First-principles data

r2SCAN run on V3Si0.5Ir0.5 (Pm-3n), random alloy finished: E_form = -0.53 eV per atom
r2SCAN+rVV10 run on HfSSe₂(100) surface (P2₁/m), Se-terminated, with S beneath finished: outward shift δz of outer Se atoms with respect to mid-slab = 0.17 Å